Computed values

RbAu in Pm-3m was studied in G0W0 from r2SCAN, where its calculated excess of the least direct gap over the band gap by G0W0, before the exciton equals 1.54 eV.
ordered Mg0.5Zn0.5AlSbTe in Pmn21, #31 was studied in G0W0 from r2SCAN, where its calculated excess of the least direct gap over the band gap by G0W0, before the exciton equals 0.00 eV.